DFT results

RPBE+U run on Pr2NiTiO6 [Fm-3m], under 4 GPa pressure finished: total density of states (TDOS) at EF = 2.043 states/eV per atom, spin polarization P close to the Fermi level = 100 %, maximum local spin moment = 2.069 μB
DFT-PBE run on GaAlO3 [R32] finished: volume = 9.4 Å³ per atom
PET-OMat-S (machine-learned potential) run on HFeSe2 [Pnnm], -2% biaxial strain parallel to (001) finished: volume = 13.7 Å³ per atom
DFT-PBE run on Mg4SSeTe2 [P4/mmm] finished: hole eff. mass (directional harmonic avg.) = 0.501 m₀
SevenNet-0 (machine-learned potential) run on Ba2SnTiO6 [P4/mmm], +3% biaxial strain in (110), no Poisson relaxation finished: strain energy = 25.45 meV atom⁻¹, half-trace of the in-plane stress tensor (compression negative) = 9.118 GPa
DFT-PBE run on Pr2NiGa12 [P4/nbm] (remark: 4f levels left out) finished: calculated k-mesh bandgap (can be wider than the actual bandgap, values under 0.1 eV given as 0) = 0.00 eV
PBE+U run on SrCo2Si2O7 [Pmn2_1] finished: maximum local spin moment = 2.690 μB
DFT-PBE run on monoclinic HfO2, under 3 GPa pressure finished: calculated band gap = 3.96 eV [observed: HfO2 (monoclinic, P21/c) at ambient pressure: band gap 5.7 eV]
MACE-MPA-0 (machine-learned potential) run on Ba3Al2TiO8 [Cm], -1% biaxial strain parallel to (001) finished: volume = 15.4 Å³ per atom
DFT-PBE run on Ta6PtPd [P4/mmm] finished: volume = 17.4 Å³ per atom
PBEsol+U run on ErTa [P-6m2] finished: magnetic moment per atom = 1.51 μ_B/atom
DFT-PBE run on KScPb2O6 [Amm2], in the unit cell of KScTi2O6 finished: calculated band gap = 0.55 eV
DFT-PBE run on ordered Hf0.5Ti0.5Cl4 [P2] (remark: doubtful: it includes the strain energy of another functional's geometry) finished: enthalpy of formation = -1.76 eV per atom
GW (G0W0 from PBE) run on Mg3Sb2 [Pn-3m] finished: calculated minimum vertical band gap = 0.942 eV
BLYP run on BiSc5Se2Te7, 2D slab (remark: doubtful) finished: CBM depth below vacuum = 4.57 eV
DFT-r2SCAN run on Ru9Rh [P-6m2], -1% biaxial strain parallel to (0001) finished: length of lattice vector a = 2.680 angstrom, c-axis lattice parameter = 21.51 angstrom, density ρ = 12.57 g/cm^3, ⟨dNN⟩ = 2.637 angstrom, shortest Ru nearest-neighbour distance = 2.619 angstrom, distance from Ru to its farthest first-shell neighbor = 2.686 angstrom
DFT-PBE run on RuAl5 [R-3c] finished: density ρ = 4.356 g/cm^3, ⟨dNN⟩ = 2.726 angstrom, length of lattice vector a = 4.760 angstrom, c-axis lattice parameter = 27.51 angstrom, average Ru-site bond length (12 nearest neighbors) = 2.762 angstrom
DFT-PBEsol run on In3PAs2 [Pmm2], +2% biaxial strain parallel to (001) finished: volume = 27.7 Å³ per atom
HSEsol run on BN, 2D slab, uniaxially strained by +2.4% along a shortest lattice vector finished: CBM depth below vacuum = 0.93 eV
DFT-PBE run on Li5AgO2S [P4/mmm], uniaxially strained by +0.75% along [100] finished: calculated band gap = 2.53 eV
DFT-PBE run on Sn2BiTaO6 [R-3] finished: frequency of the lowest Γ-point optical mode (negative values denote imaginary frequencies) = -49.71 cm⁻¹, mean high-frequency relative permittivity = 7.650, zero-frequency electronic refractive index (directional average) = 2.766
PET-OMat-S (machine-learned potential) run on InBP2 [P3m1] finished: enthalpy of formation = 0.15 eV per atom
GW (G0W0 from PBE) run on wurtzite AlSb [P6_3mc], shear strain of +4.5% between the [11-20] and [0001] directions finished: calculated minimum vertical band gap = 1.352 eV [observed: AlSb (F-43m): smallest direct gap 2.22 eV (single crystal, 300 K, p-type, electroreflectance)]
DFT-HSE06 run on PbSc2ZrO6 [P2_1/c] finished: calculated minimum vertical band gap = 1.598 eV
DFT-PBE run on MgHg2Te3 [I-4m2], -1.6% uniaxial strain along [110] (remark: doubtful: the gap is so narrow that the bands may be crossed or inverted) finished: calculated band gap = 0.12 eV
SevenNet-l3i5+D3(BJ) (machine-learned potential) run on Pb3Zr2TiO9 [Amm2] finished: enthalpy of formation = -2.43 eV per atom
DFT-PBEsol run on ordered W0.5Mo0.5 [Cmmm], +0.8% biaxial strain parallel to (100) finished: calculated band gap = 0.00 eV
DFT-PBEsol run on HfZrO4 [P-4m2] finished: static dielectric constant ε0 = 55.3 [observed: Hf0.5Zr0.5O2 (alloy, Pca21): static permittivity 33.66 (at 100 kHz, 12 nm ALD ferroelectric film between TiN electrodes, annealed at 500 °C, from butterfly-shaped voltage sweep, capacitance-voltage)]
DFT-PBE run on Tl2TeCl6 [Fm-3m], uniaxially strained by +2% along [001] finished: hole eff. mass (directional harmonic avg.) = 3.788 m₀
PBE+D3(BJ) run on trigonal Se, +1% biaxial strain parallel to (0001) (remark: without LO-TO splitting) finished: highest optical phonon frequency at Γ = 205 cm⁻¹ [observed: unstrained Se (trigonal selenium, P3121): highest zone-centre phonon 237 cm⁻¹ (single crystal, A1, Raman)]
DFT-PBE run on ordered Sn0.25Ge0.75O [Pm] (remark: doubtful: it includes the strain energy of another functional's geometry) finished: enthalpy of formation = -1.14 eV per atom
DFT-PBEsol run on Hf3NbO8 [Pm-3m] (remark: doubtful) finished: density of states N(E) averaged over approximately EF ± 0.4 eV = 0.326 states/eV per atom